First-principles data

| Crystal | Space group | Functional | ε(0) |
|---|---|---|---|
| CsK₅O₂I₂ | P4/mmm, no. 123 | r2SCAN+rVV10 | 10.6 |